Simulation summary

tetragonal HfPd₆In (P4/mmm), neutral indium antisite on the palladium site (In(Pd)) (next to 4 In and 8 Pd), 32 atoms/cell; r2SCAN meta-GGA; electronic DOS in a window of about ±0.4 eV centered on the Fermi energy: 0.184 states/eV per atom
trigonal GaAl₂N₂As (P3m1), neutral nitrogen monovacancy (V(N)) (site 1 of 4), 48 atoms/cell; DFT (PBEsol); electronic DOS in a window of about ±0.4 eV centered on the Fermi energy: 0.173 states/eV per atom
Pd5HgP (P4/mmm), Zn substituting for Hg, 1 in 4; DFT (PBEsol); electronic DOS in a window of about ±0.4 eV centered on the Fermi energy: 0.428 states/eV per atom
cubic TaCo₂In (Fm3̄m); DFT-LDA; electronic DOS in a window of about ±0.4 eV centered on the Fermi energy: 0.778 states/eV per atom; spin polarization near EF: -13.07 %; largest atomic spin magnetic moment: 0.813 μ_B
hexagonal Au₅Cu (P6̄2m), neutral copper monovacancy (V(Cu)), 36 atoms/cell; HSEsol; electronic DOS in a window of about ±0.4 eV centered on the Fermi energy: 0.280 states/eV per atom
tetragonal HfZrNb₂Si₂ (I4mm); HSE06 hybrid DFT; electronic DOS in a window of about ±0.4 eV centered on the Fermi energy: 0.396 states/eV per atom
Ir7Al (Fm-3m), Hg substituting for Al, 1 in 4; HSE06 hybrid DFT; electronic DOS in a window of about ±0.4 eV centered on the Fermi energy: 0.516 states/eV per atom
AuInSn (F-43m), Hg substituting for In, 1 in 8; r2SCAN meta-GGA (remark: doubtful); electronic DOS in a window of about ±0.4 eV centered on the Fermi energy: 0.310 states/eV per atom
monoclinic La₈AsP₃Se₄ (C2); optPBE-vdW; electronic DOS in a window of about ±0.4 eV centered on the Fermi energy: 0.448 states/eV per atom
tetragonal TiPt₆Ga (P4/mmm), iron-on-platinum substitution (Fe(Pt)) (next to 2 Ga, 8 Pt and 2 Ti), 1 out of 24; r2SCAN meta-GGA; electronic DOS in a window of about ±0.4 eV centered on the Fermi energy: 0.422 states/eV per atom; spin polarization near EF: -11.93 %; net magnetic moment of the simulation cell (spin only): 4.023 μ_B; largest atomic spin magnetic moment: 3.208 μ_B
alpha-molybdenum diboride, neutral boron monovacancy (V(B)), 24 atoms/cell; r2SCAN+rVV10 (remark: doubtful: the average over energy may be far from the value at the Fermi level itself, and can even change the other way); electronic DOS in a window of about ±0.4 eV centered on the Fermi energy: 0.435 states/eV per atom
tetragonal FePtPdCu (I4̄m2), neutral palladium antisite on the platinum site (Pd(Pt)), 32 atoms/cell; r2SCAN meta-GGA; electronic DOS in a window of about ±0.4 eV centered on the Fermi energy: 0.407 states/eV per atom; spin polarization near EF: -41.02 %; net magnetic moment of the simulation cell (spin only): 32.05 μ_B; largest atomic spin magnetic moment: 3.477 μ_B